DFT results

Within transition-state theory on r2SCAN+rVV10 (no better than guessing on published processes), the initial uptake of HfCl4 after the inhibitor acetic acid (100 Pa; a layer with a one-molecule gap in each cell wherever it stays) on Pt(111) (clean) vs. a-SiO2 (4.1 OH nm⁻²) (precursor at 10 Pa) (remark: this method missed its lab check on sticking probabilities; first steps on ideal surfaces, not a film's selectivity; one patch of a glass that a learned potential made; the slab has a lower form; this approach missed its lab check on selectivity; uptake on Pt(111) is rough; uptake on SiO2 may be too low) is found to have an orders of magnitude by which uptake on Pt(111) is faster than on SiO2 at 150 °C of 0.0.